Computed values

r²SCAN gives NaErGeO4 [Pnma] a single-axis rms displacement u_rms (Na, 0 K) of 0.064 Å, a single-axis rms displacement u_rms (Er, 0 K) of 0.030 Å, a single-axis rms displacement u_rms (Ge, 0 K) of 0.035 Å and a single-axis rms displacement u_rms (O, 0 K) of 0.057 Å. r²SCAN gives Au2BaF8 [I422] a single-axis rms displacement u_rms (Ba, 0 K) of 0.042 Å, a single-axis rms displacement u_rms (Au, 0 K) of 0.039 Å and a single-axis rms displacement u_rms (F, 0 K) of 0.075 Å. r²SCAN predicts that CsCl-type MgY has a single-axis rms displacement u_rms (Y, 0 K) of 0.046 Å and a single-axis rms displacement u_rms (Mg, 0 K) of 0.063 Å. r²SCAN gives GaPtCa2O6 [P2_1/c] a single-axis rms displacement u_rms (Ca, 0 K) of 0.047 Å, a single-axis rms displacement u_rms (Pt, 0 K) of 0.025 Å, a single-axis rms displacement u_rms (Ga, 0 K) of 0.036 Å and a single-axis rms displacement u_rms (O, 0 K) of 0.055 Å. r2SCAN+U gives Cr2Ca2O7 [P-1] a single-axis rms displacement u_rms (Ca, 0 K) of 0.052 Å, a single-axis rms displacement u_rms (Cr, 0 K) of 0.039 Å and a single-axis rms displacement u_rms (O, 0 K) of 0.062 Å. r2SCAN+U gives NiAgF3 [Pnma] a single-axis rms displacement u_rms (Ag, 0 K) of 0.047 Å, a single-axis rms displacement u_rms (Ni, 0 K) of 0.040 Å and a single-axis rms displacement u_rms (F, 0 K) of 0.066 Å. r2SCAN+rVV10 predicts that InSmBa3S6 [R-3c] has a single-axis rms displacement u_rms (Ba, 0 K) of 0.039 Å, a single-axis rms displacement u_rms (Sm, 0 K) of 0.035 Å, a single-axis rms displacement u_rms (In, 0 K) of 0.038 Å and a single-axis rms displacement u_rms (S, 0 K) of 0.054 Å. r2SCAN+rVV10 gives defect chalcopyrite In2HgTe4 a single-axis rms displacement u_rms (Hg, 0 K) of 0.045 Å, a single-axis rms displacement u_rms (In, 0 K) of 0.044 Å and a single-axis rms displacement u_rms (Te, 0 K) of 0.043 Å. r²SCAN predicts that Na1.5Li1.5InF6 garnet has a single-axis rms displacement u_rms (Na, 0 K) of 0.071 Å, a single-axis rms displacement u_rms (Li, 0 K) of 0.081 Å, a single-axis rms displacement u_rms (In, 0 K) of 0.038 Å and a single-axis rms displacement u_rms (F, 0 K) of 0.068 Å. r2SCAN+U predicts that CsNiF3 [R-3m] has a single-axis rms displacement u_rms (Cs, 0 K) of 0.043 Å, a single-axis rms displacement u_rms (Ni, 0 K) of 0.042 Å and a single-axis rms displacement u_rms (F, 0 K) of 0.064 Å. r2SCAN+rVV10 gives Ag3NbTe2Se2 [Cmm2] a single-axis rms displacement u_rms (Ag, 0 K) of 0.050 Å, a single-axis rms displacement u_rms (Nb, 0 K) of 0.037 Å, a single-axis rms displacement u_rms (Te, 0 K) of 0.043 Å and a single-axis rms displacement u_rms (Se, 0 K) of 0.046 Å. r²SCAN predicts that NbNdNaKO5 [P4/nmm] has a single-axis rms displacement u_rms (K, 0 K) of 0.070 Å, a single-axis rms displacement u_rms (Na, 0 K) of 0.058 Å, a single-axis rms displacement u_rms (Nd, 0 K) of 0.033 Å, a single-axis rms displacement u_rms (Nb, 0 K) of 0.033 Å and a single-axis rms displacement u_rms (O, 0 K) of 0.060 Å.